Relaxed structures from a DFT study of these cases:
- HfCl4 adsorbed on a full inhibitor layer of (dimethylamino)trimethylsilane (bound by SiMe3(NMe2) → SiC5H14N* + ½ H2; 1.9 per nm²) on bare Ir(111)
- the reaction HfCl4 → HfCl3* + Cl* at a full inhibitor layer of (dimethylamino)trimethylsilane (bound by SiMe3(NMe2) → SiC5H14N* + ½ H2; 1.9 per nm²) on bare Ir(111)
- the reaction [C5H14NSi]* + HfCl4 → Cl* + [C5H14NSi]HfCl3* at a full inhibitor layer of (dimethylamino)trimethylsilane (bound by SiMe3(NMe2) → SiC5H14N* + ½ H2; 1.9 per nm²) on bare Ir(111)
- HfCl4 adsorbed on a full inhibitor layer of (dimethylamino)trimethylsilane (bound by SiMe3(NMe2) → SiC5H14N* + ½ H2; 1.9 per nm²), less one molecule per cell, on bare Ir(111)
- the reaction HfCl4 → HfCl3* + Cl* at a full inhibitor layer of (dimethylamino)trimethylsilane (bound by SiMe3(NMe2) → SiC5H14N* + ½ H2; 1.9 per nm²), less one molecule per cell, on bare Ir(111)

They can include metastable forms and reference structures, such as a clean host or a free molecule. Learned potentials proposed many of the starting structures, and made any amorphous part.

A slab (C15Cl4H42HfIr100N3Si3), relaxed in r2SCAN+rVV10 with the first 50 atoms held:
168
Lattice="13.5546 0 0 -6.7773 11.7386 0 0 0 27.5" pbc="T T F"
Ir 0 1.565 6
Ir 2.711 1.565 6
Ir 5.422 1.565 6
Ir 8.133 1.565 6
Ir 10.844 1.565 6
Ir -1.355 3.913 6
Ir 1.356 3.913 6
Ir 4.066 3.913 6
Ir 6.777 3.913 6
Ir 9.488 3.913 6
Ir -2.711 6.261 6
Ir 0 6.261 6
Ir 2.711 6.261 6
Ir 5.422 6.261 6
Ir 8.133 6.261 6
Ir -4.066 8.608 6
Ir -1.355 8.608 6
Ir 1.356 8.608 6
Ir 4.066 8.608 6
Ir 6.777 8.608 6
Ir -5.422 10.956 6
Ir -2.711 10.956 6
Ir 0 10.956 6
Ir 2.711 10.956 6
Ir 5.422 10.956 6
Ir 1.355 0.783 8.213
Ir 4.066 0.783 8.213
Ir 6.777 0.783 8.213
Ir 9.488 0.783 8.213
Ir 12.199 0.783 8.213
Ir 0 3.13 8.213
Ir 2.711 3.13 8.213
Ir 5.422 3.13 8.213
Ir 8.133 3.13 8.213
Ir 10.844 3.13 8.213
Ir -1.356 5.478 8.213
Ir 1.355 5.478 8.213
Ir 4.066 5.478 8.213
Ir 6.777 5.478 8.213
Ir 9.488 5.478 8.213
Ir -2.711 7.826 8.213
Ir 0 7.826 8.213
Ir 2.711 7.826 8.213
Ir 5.422 7.826 8.213
Ir 8.133 7.826 8.213
Ir -4.066 10.174 8.213
Ir -1.355 10.174 8.213
Ir 1.355 10.174 8.213
Ir 4.066 10.174 8.213
Ir 6.777 10.174 8.213
Ir 0.006 0.002 10.38
Ir 2.72 0.005 10.429
Ir 10.833 0.004 10.411
Ir 1.35 2.333 10.436
Ir 4.057 2.341 10.398
Ir 6.781 2.342 10.381
Ir 9.509 2.34 10.388
Ir -1.355 2.36 10.413
Ir -2.701 4.688 10.401
Ir -0.004 4.69 10.415
Ir 2.713 4.698 10.399
Ir 5.422 4.697 10.388
Ir 8.139 4.697 10.385
Ir -1.351 7.043 10.371
Ir 1.38 7.036 10.396
Ir 4.07 7.031 10.42
Ir 6.762 7.031 10.385
Ir 9.473 7.034 10.405
Ir -5.416 9.394 10.377
Ir -2.708 9.407 10.41
Ir -0.002 9.401 10.356
Ir 2.719 9.388 10.426
Ir 5.433 9.407 10.364
Ir -1.369 11.729 10.402
Ir 1.367 11.731 10.392
Ir 5.449 1.571 12.541
Ir 8.144 1.578 12.54
Ir 1.368 3.917 12.543
Ir 4.088 3.909 12.549
Ir 6.787 3.868 12.535
Ir 9.485 3.903 12.547
Ir -2.704 6.291 12.537
Ir -0.004 6.291 12.548
Ir -4.072 8.6 12.549
Ir -1.331 8.6 12.541
Ir 6.782 8.631 12.534
Ir -0.001 10.94 12.528
Ir 5.429 10.893 12.528
Ir 0.014 1.574 12.589
Ir 2.733 6.244 12.639
Ir 8.148 6.272 12.601
Ir 1.319 8.606 12.604
Ir 4.11 8.601 12.589
Ir -5.425 10.933 12.553
Ir 2.73 1.578 12.682
Ir 10.868 1.593 12.651
Ir -1.358 3.983 12.701
Ir 5.466 6.237 12.701
Ir -2.698 10.935 12.715
Ir 2.7 10.964 12.666
C 12.046 1.233 14.386
H -0.341 1.4 14.415
H 7.607 6.189 14.47
C 6.457 6.397 14.551
H 11.948 0.216 14.798
C 2.753 1.72 14.786
H 6.42 7.449 14.873
Hf 2.638 8.695 14.943
H -5.816 10.395 14.92
H -0.443 10.85 14.925
N -1.389 4.13 14.972
H -2.012 6.149 15.035
N -2.562 10.859 14.958
H 1.839 2.215 15.132
H 3.576 2.379 15.085
H 7.241 3.312 15.101
H 0.721 3.864 15.136
H 10.219 4.966 15.097
H 0.172 5.542 15.057
Cl 2.817 6.198 15.083
H -1.779 8.899 15.105
H -3.557 8.987 15.125
Cl 2.406 11.192 15.096
H 5.609 0.72 15.157
H 9.204 2.694 15.348
H 5.522 3.176 15.373
C -2.326 5.18 15.442
C -1.257 11.4 15.413
C -0.057 4.555 15.466
C -2.64 9.47 15.471
Si 2.883 0.131 15.709
Si 11.646 2.518 15.676
C 6.449 3.541 15.82
C -5.451 10.856 15.846
Cl 4.712 9.045 16.117
C 9.872 2.579 16.203
Si 6.36 5.363 16.188
H -6.255 11.498 16.219
H -2.306 5.246 16.538
H 8.8 5.693 16.492
Cl 0.826 8.493 16.515
H -1.143 11.262 16.493
H -0.05 4.625 16.559
H -2.607 9.471 16.568
H -5.321 10.051 16.575
H 9.626 1.633 16.69
H 6.644 2.972 16.736
H 3.934 3.9 16.682
H 9.686 3.383 16.918
H 0.198 2.149 17.001
C 7.911 5.98 17.053
H 7.92 7.071 17.128
C -0.875 2.175 17.201
N 5.074 5.558 17.314
C 3.389 0.515 17.477
H 4.23 1.208 17.533
C 4.015 4.592 17.519
H 12.387 1.195 17.589
H 3.045 5.094 17.624
H 2.537 0.997 17.968
H -1.053 2.905 17.994
H 7.991 5.57 18.062
H -3.142 11.366 18.066
H 5.853 7.306 18.188
C 5.053 6.585 18.336
H 4.107 7.138 18.319
H 4.186 4.006 18.435
H 5.166 6.138 19.335

A slab (C15Cl4H42HfIr100N3Si3), relaxed in r2SCAN+rVV10 with the first 50 atoms held:
168
Lattice="13.5546 0 0 -6.7773 11.7386 0 0 0 27.5" pbc="T T F"
Ir 0 1.565 6
Ir 2.711 1.565 6
Ir 5.422 1.565 6
Ir 8.133 1.565 6
Ir 10.844 1.565 6
Ir -1.355 3.913 6
Ir 1.356 3.913 6
Ir 4.066 3.913 6
Ir 6.777 3.913 6
Ir 9.488 3.913 6
Ir -2.711 6.261 6
Ir 0 6.261 6
Ir 2.711 6.261 6
Ir 5.422 6.261 6
Ir 8.133 6.261 6
Ir -4.066 8.608 6
Ir -1.355 8.608 6
Ir 1.356 8.608 6
Ir 4.066 8.608 6
Ir 6.777 8.608 6
Ir -5.422 10.956 6
Ir -2.711 10.956 6
Ir 0 10.956 6
Ir 2.711 10.956 6
Ir 5.422 10.956 6
Ir 1.355 0.783 8.213
Ir 4.066 0.783 8.213
Ir 6.777 0.783 8.213
Ir 9.488 0.783 8.213
Ir 12.199 0.783 8.213
Ir 0 3.13 8.213
Ir 2.711 3.13 8.213
Ir 5.422 3.13 8.213
Ir 8.133 3.13 8.213
Ir 10.844 3.13 8.213
Ir -1.356 5.478 8.213
Ir 1.355 5.478 8.213
Ir 4.066 5.478 8.213
Ir 6.777 5.478 8.213
Ir 9.488 5.478 8.213
Ir -2.711 7.826 8.213
Ir 0 7.826 8.213
Ir 2.711 7.826 8.213
Ir 5.422 7.826 8.213
Ir 8.133 7.826 8.213
Ir -4.066 10.174 8.213
Ir -1.355 10.174 8.213
Ir 1.355 10.174 8.213
Ir 4.066 10.174 8.213
Ir 6.777 10.174 8.213
Ir 0.008 0.004 10.371
Ir 2.724 0.008 10.425
Ir 10.829 0.002 10.41
Ir 1.35 2.335 10.433
Ir 4.058 2.34 10.396
Ir 6.779 2.341 10.38
Ir 9.508 2.339 10.386
Ir -1.356 2.36 10.411
Ir -2.701 4.687 10.4
Ir -0.006 4.693 10.417
Ir 2.715 4.701 10.4
Ir 5.423 4.694 10.382
Ir 8.14 4.695 10.383
Ir -1.352 7.043 10.37
Ir 1.378 7.035 10.389
Ir 6.765 7.03 10.382
Ir 9.472 7.031 10.406
Ir -5.412 9.395 10.37
Ir -2.706 9.406 10.409
Ir -0.004 9.4 10.353
Ir 2.726 9.384 10.437
Ir 5.426 9.4 10.377
Ir -1.368 11.727 10.403
Ir 1.364 11.732 10.388
Ir 4.076 7.044 10.458
Ir 5.446 1.57 12.543
Ir 8.143 1.572 12.54
Ir 1.368 3.918 12.542
Ir 4.09 3.911 12.55
Ir 6.785 3.858 12.531
Ir 9.486 3.897 12.543
Ir -2.703 6.291 12.535
Ir -0.009 6.282 12.548
Ir -4.07 8.602 12.547
Ir -1.337 8.602 12.542
Ir 6.816 8.635 12.52
Ir -5.42 10.94 12.549
Ir -0.004 10.943 12.527
Ir 5.439 10.917 12.514
Ir 0.013 1.579 12.584
Ir 2.735 6.232 12.646
Ir 8.158 6.265 12.609
Ir 1.301 8.603 12.607
Ir 2.727 1.581 12.683
Ir 10.859 1.585 12.652
Ir -1.362 3.979 12.699
Ir 5.487 6.214 12.694
Ir 4.131 8.605 12.659
Ir -2.703 10.94 12.716
Ir 2.698 10.976 12.654
C 12.019 1.228 14.395
H -0.379 1.414 14.431
H 7.722 6.029 14.43
C 6.589 6.352 14.496
H 11.926 0.21 14.804
C 2.708 1.725 14.789
H 6.649 7.403 14.812
Hf 2.224 8.606 14.94
H -5.848 10.403 14.938
H -0.482 10.865 14.934
N -1.414 4.113 14.974
N -2.599 10.866 14.967
H 1.771 2.189 15.117
H 3.502 2.408 15.108
H 0.683 3.774 15.149
H 10.234 5.039 15.073
H 0.187 5.465 15.074
H -1.941 6.157 15.073
Cl 2.703 6.17 15.115
H -1.835 8.898 15.109
H -3.609 9.003 15.12
H 5.568 0.727 15.18
H 7.07 3.199 15.234
Cl 4.655 8.881 15.153
Cl 2.327 11.091 15.181
H 9.155 2.923 15.268
H 5.339 3.283 15.446
C -2.311 5.195 15.447
C -1.296 11.406 15.43
C -0.073 4.487 15.479
C -2.69 9.476 15.474
Si 2.851 0.141 15.714
Si 11.565 2.518 15.659
C 6.289 3.557 15.909
C -5.485 10.864 15.866
C 9.775 2.632 16.118
Si 6.401 5.395 16.16
H -6.284 11.511 16.239
H 9.431 1.651 16.451
H -2.315 5.233 16.545
H 8.867 5.489 16.541
H -1.184 11.261 16.509
H -0.07 4.553 16.572
H -2.662 9.472 16.572
H -5.346 10.063 16.599
Cl 0.576 8.4 16.655
H 6.387 3.026 16.862
H 9.622 3.339 16.937
H 3.962 4.096 17.006
C 7.987 5.885 17.044
H 0.045 2.09 17.076
H 8.105 6.972 17.088
C -1.033 2.166 17.233
N 5.111 5.85 17.203
C 3.357 0.535 17.481
H 4.195 1.232 17.532
H 12.173 1.208 17.63
H 5.895 7.765 17.575
C 4.091 4.94 17.681
H 3.124 5.451 17.756
H 4.164 7.608 17.872
H 2.504 1.015 17.971
H -1.21 2.92 18.004
C 5.128 7.088 17.951
H 7.98 5.508 18.07
H -3.168 11.39 18.073
H 4.336 4.547 18.68
H 5.321 6.91 19.02

A slab (C15H42Ir100N3Si3), relaxed in r2SCAN+rVV10 with the first 50 atoms held:
163
Lattice="13.5546 0 0 -6.7773 11.7386 0 0 0 25" pbc="T T F"
Ir 0 1.565 6
Ir 2.711 1.565 6
Ir 5.422 1.565 6
Ir 8.133 1.565 6
Ir 10.844 1.565 6
Ir -1.355 3.913 6
Ir 1.356 3.913 6
Ir 4.066 3.913 6
Ir 6.777 3.913 6
Ir 9.488 3.913 6
Ir -2.711 6.261 6
Ir 0 6.261 6
Ir 2.711 6.261 6
Ir 5.422 6.261 6
Ir 8.133 6.261 6
Ir -4.066 8.608 6
Ir -1.355 8.608 6
Ir 1.356 8.608 6
Ir 4.066 8.608 6
Ir 6.777 8.608 6
Ir -5.422 10.956 6
Ir -2.711 10.956 6
Ir 0 10.956 6
Ir 2.711 10.956 6
Ir 5.422 10.956 6
Ir 1.355 0.783 8.213
Ir 4.066 0.783 8.213
Ir 6.777 0.783 8.213
Ir 9.488 0.783 8.213
Ir 12.199 0.783 8.213
Ir 0 3.13 8.213
Ir 2.711 3.13 8.213
Ir 5.422 3.13 8.213
Ir 8.133 3.13 8.213
Ir 10.844 3.13 8.213
Ir -1.356 5.478 8.213
Ir 1.355 5.478 8.213
Ir 4.066 5.478 8.213
Ir 6.777 5.478 8.213
Ir 9.488 5.478 8.213
Ir -2.711 7.826 8.213
Ir 0 7.826 8.213
Ir 2.711 7.826 8.213
Ir 5.422 7.826 8.213
Ir 8.133 7.826 8.213
Ir -4.066 10.174 8.213
Ir -1.355 10.174 8.213
Ir 1.355 10.174 8.213
Ir 4.066 10.174 8.213
Ir 6.777 10.174 8.213
Ir 0.003 0.004 10.381
Ir 2.723 0.008 10.433
Ir 10.846 0.007 10.396
Ir 1.361 2.343 10.404
Ir 4.06 2.343 10.399
Ir 6.776 2.347 10.385
Ir 9.503 2.344 10.399
Ir -1.359 2.354 10.436
Ir -2.701 4.683 10.408
Ir -0.016 4.683 10.415
Ir 2.716 4.697 10.383
Ir 5.42 4.715 10.412
Ir 8.134 4.694 10.384
Ir -4.064 7.043 10.379
Ir -1.353 7.041 10.373
Ir 1.363 7.044 10.379
Ir 6.763 7.039 10.399
Ir 4.075 7.051 10.437
Ir -5.421 9.395 10.386
Ir -2.71 9.41 10.409
Ir 0.002 9.393 10.381
Ir 2.723 9.387 10.406
Ir 5.414 9.387 10.401
Ir -1.373 11.734 10.407
Ir 1.362 11.737 10.38
Ir 5.452 1.582 12.547
Ir 1.366 3.928 12.544
Ir 4.063 3.923 12.546
Ir 9.476 3.915 12.549
Ir -2.716 6.282 12.546
Ir 8.151 6.253 12.546
Ir -1.339 8.594 12.548
Ir 6.798 8.621 12.547
Ir 0.019 10.949 12.547
Ir 2.687 10.961 12.542
Ir 5.443 10.961 12.541
Ir 0.018 1.552 12.551
Ir 8.118 1.563 12.555
Ir 6.789 3.898 12.555
Ir 0.005 6.277 12.555
Ir 2.691 6.255 12.559
Ir -4.078 8.589 12.552
Ir 1.341 8.6 12.557
Ir -5.438 10.946 12.56
Ir 10.839 1.541 12.684
Ir 2.721 1.588 12.692
Ir -1.359 3.929 12.717
Ir 5.436 6.258 12.715
Ir 4.064 8.636 12.675
Ir -2.697 10.931 12.71
C 10.866 1.294 14.783
C 2.961 1.773 14.783
C 4.086 8.897 14.772
H 9.073 4.427 14.946
H 3.94 2.226 14.991
N -1.331 3.968 14.985
H 0.777 4.039 14.973
H 2.388 5.723 14.958
N 5.528 6.271 14.988
H 7.646 6.262 14.969
H -5.803 10.461 14.964
H -0.487 10.679 14.983
N -2.598 10.834 14.988
H 11.717 0.663 15.069
H 9.964 0.756 15.101
H -2.404 5.793 15.139
H -1.965 8.821 15.131
H -3.722 9.037 15.121
H 3.167 9.409 15.085
H 4.919 9.554 15.052
H 5.68 0.59 15.198
H 0.092 2.416 15.178
H 2.226 2.468 15.196
H 6.255 4.293 15.162
H 4.49 4.436 15.18
H -0.641 5.958 15.166
H 6.922 7.864 15.174
C -0.023 3.466 15.458
C 5.417 4.897 15.525
C -1.48 5.344 15.512
C 6.828 6.811 15.451
C -2.783 9.454 15.493
C -1.267 11.284 15.464
Si 2.905 0.192 15.712
Si 10.925 2.884 15.701
Si 4.199 7.318 15.704
C 9.323 3.828 15.829
C 2.629 6.322 15.844
C -5.502 11.031 15.851
H 0.485 0.028 16.036
H 8.508 3.11 15.963
H 1.793 7.012 15.995
H 0.067 3.581 16.544
H 6.921 6.7 16.537
H -1.189 11.156 16.55
H 5.437 4.913 16.624
H -1.487 5.332 16.61
H -2.78 9.449 16.592
H 9.344 4.494 16.698
H 2.681 5.648 16.706
H -5.475 10.347 16.705
C 3.4 0.534 17.498
C 11.424 2.531 17.484
C 4.694 7.702 17.481
H 5.533 8.396 17.545
H 4.277 1.179 17.58
H 12.278 1.856 17.561
H 2.565 1.056 17.976
H 10.575 2.034 17.964
H 3.836 8.184 17.958
H -1.914 3.429 18.069
H 4.933 6.814 18.073
H -3.194 11.367 18.082

A slab (C15Cl4H42HfIr100N3Si3), relaxed in r2SCAN+rVV10 with the first 50 atoms held:
168
Lattice="13.5546 0 0 -6.7773 11.7386 0 0 0 27.5" pbc="T T F"
Ir 0 1.565 6
Ir 2.711 1.565 6
Ir 5.422 1.565 6
Ir 8.133 1.565 6
Ir 10.844 1.565 6
Ir -1.355 3.913 6
Ir 1.356 3.913 6
Ir 4.066 3.913 6
Ir 6.777 3.913 6
Ir 9.488 3.913 6
Ir -2.711 6.261 6
Ir 0 6.261 6
Ir 2.711 6.261 6
Ir 5.422 6.261 6
Ir 8.133 6.261 6
Ir -4.066 8.608 6
Ir -1.355 8.608 6
Ir 1.356 8.608 6
Ir 4.066 8.608 6
Ir 6.777 8.608 6
Ir -5.422 10.956 6
Ir -2.711 10.956 6
Ir 0 10.956 6
Ir 2.711 10.956 6
Ir 5.422 10.956 6
Ir 1.355 0.783 8.213
Ir 4.066 0.783 8.213
Ir 6.777 0.783 8.213
Ir 9.488 0.783 8.213
Ir 12.199 0.783 8.213
Ir 0 3.13 8.213
Ir 2.711 3.13 8.213
Ir 5.422 3.13 8.213
Ir 8.133 3.13 8.213
Ir 10.844 3.13 8.213
Ir -1.356 5.478 8.213
Ir 1.355 5.478 8.213
Ir 4.066 5.478 8.213
Ir 6.777 5.478 8.213
Ir 9.488 5.478 8.213
Ir -2.711 7.826 8.213
Ir 0 7.826 8.213
Ir 2.711 7.826 8.213
Ir 5.422 7.826 8.213
Ir 8.133 7.826 8.213
Ir -4.066 10.174 8.213
Ir -1.355 10.174 8.213
Ir 1.355 10.174 8.213
Ir 4.066 10.174 8.213
Ir 6.777 10.174 8.213
Ir 0.005 0.003 10.373
Ir 2.722 0.011 10.425
Ir 8.134 0 10.374
Ir 10.836 0.005 10.411
Ir 1.362 2.347 10.403
Ir 6.793 2.339 10.419
Ir 9.499 2.335 10.416
Ir -1.357 2.358 10.419
Ir 4.067 2.35 10.4
Ir -2.698 4.683 10.405
Ir -0.008 4.692 10.411
Ir 2.717 4.687 10.363
Ir 5.422 4.704 10.392
Ir 8.14 4.692 10.386
Ir -4.066 7.042 10.385
Ir -1.348 7.041 10.378
Ir 1.369 7.045 10.39
Ir 4.077 7.039 10.422
Ir 6.772 7.034 10.395
Ir -5.419 9.393 10.382
Ir -2.711 9.409 10.411
Ir -0.01 9.4 10.362
Ir 2.717 9.398 10.425
Ir 5.427 9.392 10.37
Ir -1.373 11.731 10.413
Ir 0.039 1.568 12.528
Ir 5.431 1.585 12.543
Ir 1.375 3.939 12.537
Ir 4.072 3.951 12.547
Ir -2.714 6.276 12.547
Ir -4.082 8.593 12.547
Ir -1.349 8.592 12.543
Ir 6.79 8.618 12.548
Ir -0.022 10.921 12.523
Ir 5.433 10.912 12.535
Ir 8.113 1.568 12.601
Ir 10.91 1.553 12.64
Ir 6.784 3.924 12.559
Ir 9.488 3.927 12.556
Ir 0 6.283 12.568
Ir 2.704 6.255 12.624
Ir 8.148 6.253 12.561
Ir 1.343 8.598 12.614
Ir 4.069 8.619 12.587
Ir -5.442 10.947 12.554
Ir 2.688 10.946 12.598
Ir 2.729 1.603 12.677
Ir -1.347 3.938 12.719
Ir 5.451 6.266 12.728
Ir -2.726 10.938 12.72
Cl 8.466 0.261 14.637
C 11.469 1.209 14.653
H 12.545 0.988 14.755
C 2.999 1.842 14.754
C 5.375 6.631 14.8
H 4.018 2.207 14.945
H 0.824 4.283 14.888
H -5.996 10.703 14.945
H 9.038 3.804 14.971
N -1.271 3.974 14.957
Hf 2.399 7.74 14.999
H 5.469 7.707 14.98
H -0.633 10.618 15
N -2.727 10.862 14.965
H 10.96 0.329 15.052
H 8.687 6.088 15.052
H 4.376 6.31 15.13
H -2.185 8.822 15.137
H -3.935 9.122 15.071
H 5.6 0.559 15.205
H 0.323 2.601 15.179
H 2.35 2.624 15.153
H 6.617 3.551 15.221
H -2.573 5.639 15.159
H -0.841 6.037 15.179
C 0.099 3.643 15.406
C -1.591 5.313 15.507
C -2.984 9.49 15.464
C -1.386 11.257 15.46
Si 2.835 0.279 15.706
Si 11.185 2.7 15.689
H 8.133 7.59 15.764
C 9.474 3.368 15.877
C 8.187 6.51 15.932
C -5.599 11.176 15.852
Cl 3.754 9.388 16.043
H 5.138 3.79 16.146
C 6.212 4 16.135
Si 6.446 5.852 16.136
Cl 0.389 8.416 16.072
H 0.436 0.169 16.183
H 8.821 2.546 16.176
Cl 2.424 5.775 16.383
H 0.208 3.826 16.479
H -1.32 11.119 16.544
H -1.579 5.283 16.605
H -3.014 9.484 16.562
H -5.543 10.406 16.628
H 9.453 4.123 16.664
H 8.813 6.329 16.81
H 6.676 3.509 16.994
C 11.773 2.351 17.439
H 6.7 8.35 17.352
C 3.351 0.617 17.48
H 4.258 1.219 17.548
H -0.813 1.85 17.483
N 5.908 6.43 17.678
H 11.039 1.681 17.896
H 2.545 1.187 17.952
H -1.731 3.248 18.061
C 6.172 7.783 18.119
H -3.285 11.45 18.076
H 4.875 4.697 18.262
H 5.24 8.32 18.334
C 5.081 5.705 18.616
H 4.118 6.206 18.772
H 6.784 7.789 19.033
H 5.581 5.629 19.593

A slab (C15Cl4H42HfIr100N3Si3), relaxed in r2SCAN+rVV10 with the first 50 atoms held:
168
Lattice="13.5546 0 0 -6.7773 11.7386 0 0 0 27.5" pbc="T T F"
Ir 0 1.565 6
Ir 2.711 1.565 6
Ir 5.422 1.565 6
Ir 8.133 1.565 6
Ir 10.844 1.565 6
Ir -1.355 3.913 6
Ir 1.356 3.913 6
Ir 4.066 3.913 6
Ir 6.777 3.913 6
Ir 9.488 3.913 6
Ir -2.711 6.261 6
Ir 0 6.261 6
Ir 2.711 6.261 6
Ir 5.422 6.261 6
Ir 8.133 6.261 6
Ir -4.066 8.608 6
Ir -1.355 8.608 6
Ir 1.356 8.608 6
Ir 4.066 8.608 6
Ir 6.777 8.608 6
Ir -5.422 10.956 6
Ir -2.711 10.956 6
Ir 0 10.956 6
Ir 2.711 10.956 6
Ir 5.422 10.956 6
Ir 1.355 0.783 8.213
Ir 4.066 0.783 8.213
Ir 6.777 0.783 8.213
Ir 9.488 0.783 8.213
Ir 12.199 0.783 8.213
Ir 0 3.13 8.213
Ir 2.711 3.13 8.213
Ir 5.422 3.13 8.213
Ir 8.133 3.13 8.213
Ir 10.844 3.13 8.213
Ir -1.356 5.478 8.213
Ir 1.355 5.478 8.213
Ir 4.066 5.478 8.213
Ir 6.777 5.478 8.213
Ir 9.488 5.478 8.213
Ir -2.711 7.826 8.213
Ir 0 7.826 8.213
Ir 2.711 7.826 8.213
Ir 5.422 7.826 8.213
Ir 8.133 7.826 8.213
Ir -4.066 10.174 8.213
Ir -1.355 10.174 8.213
Ir 1.355 10.174 8.213
Ir 4.066 10.174 8.213
Ir 6.777 10.174 8.213
Ir 0.001 0.001 10.376
Ir 8.153 0.008 10.418
Ir 10.845 0.004 10.417
Ir 1.36 2.341 10.39
Ir 4.061 2.342 10.389
Ir 6.776 2.345 10.378
Ir 9.496 2.34 10.41
Ir -1.356 2.356 10.425
Ir -2.698 4.679 10.397
Ir -0.007 4.691 10.402
Ir 2.714 4.704 10.392
Ir 5.438 4.682 10.399
Ir 8.134 4.691 10.39
Ir -4.066 7.046 10.374
Ir -1.349 7.044 10.364
Ir 1.375 7.046 10.397
Ir 6.769 7.04 10.374
Ir 4.063 7.05 10.42
Ir -2.712 9.408 10.407
Ir 0 9.395 10.36
Ir 2.728 9.386 10.413
Ir 5.42 9.397 10.387
Ir 8.12 9.387 10.408
Ir -4.061 11.737 10.423
Ir -1.367 11.732 10.406
Ir 0.008 1.549 12.545
Ir 5.401 1.551 12.516
Ir 1.356 3.903 12.522
Ir 4.078 3.94 12.533
Ir 9.513 3.95 12.532
Ir -2.713 6.285 12.538
Ir -0.016 6.283 12.538
Ir -4.067 8.589 12.544
Ir -1.342 8.598 12.539
Ir -0.003 10.928 12.538
Ir 8.108 1.557 12.58
Ir 6.762 3.924 12.589
Ir 2.674 6.223 12.632
Ir 5.457 6.253 12.634
Ir 8.174 6.254 12.554
Ir 6.822 8.627 12.611
Ir -5.429 10.962 12.556
Ir 2.69 10.966 12.594
Ir 5.457 11.011 12.581
Ir 2.717 1.594 12.686
Ir 10.843 1.59 12.683
Ir -1.345 3.947 12.706
Ir 1.325 8.616 12.656
Ir -2.711 10.931 12.717
Ir 4.05 8.584 12.845
H 4.19 10.179 13.671
C 5.448 7.686 14.048
H 6.453 8.462 14.276
Cl 7.197 2.563 14.65
C 10.742 1.567 14.786
C 3.076 1.857 14.755
H 0.909 3.887 14.849
H 4.073 2.288 14.925
N -1.19 4.034 14.936
H -0.559 10.507 14.935
H -0.27 5.935 15.013
H -5.833 10.677 15.035
N -2.65 10.826 14.971
H 11.473 0.83 15.143
H 9.765 1.17 15.067
H 0.073 2.341 15.106
H 9.164 4.775 15.084
H -2.038 5.973 15.118
Cl 2.52 6.046 15.125
Hf 2.253 8.539 15.091
H -2.179 8.771 15.147
H -3.922 9.123 15.082
H 2.377 2.581 15.18
H 5.739 0.451 15.25
C 0.072 3.402 15.368
H 4.864 4.767 15.439
C -1.146 5.427 15.427
C -1.281 11.148 15.45
C -2.959 9.465 15.472
Si 2.973 0.296 15.715
Si 10.987 3.125 15.726
Si 5.48 7.149 15.843
H 5.32 9.974 15.827
Cl 2.103 10.783 15.927
C -5.497 11.27 15.893
H 0.541 0.326 16.035
C 9.585 4.327 15.989
H 7.875 6.867 16.002
C 5.254 5.345 16.276
H 7.527 8.563 16.329
H 0.218 3.532 16.447
H 8.78 3.801 16.506
H 6.245 4.951 16.521
H -1.055 5.444 16.52
C 7.184 7.546 16.513
Cl 0.363 8.083 16.535
H -1.191 10.944 16.521
H 9.932 5.134 16.641
N 4.235 8.292 16.557
H -2.983 9.464 16.57
C 4.927 9.595 16.773
H -5.516 10.636 16.784
H 4.602 5.189 17.136
H 4.222 10.323 17.165
C 3.547 0.629 17.473
H 4.478 1.197 17.51
H 12.322 1.921 17.491
C 11.523 2.665 17.471
H 5.752 9.479 17.481
H 7.256 7.336 17.585
H 3.145 6.914 17.748
C 3.696 7.846 17.865
H 2.774 1.23 17.965
H 10.654 2.219 17.965
H -1.722 3.522 18.074
H -3.102 11.46 18.068
H 3.012 8.605 18.252
H 4.501 7.699 18.595
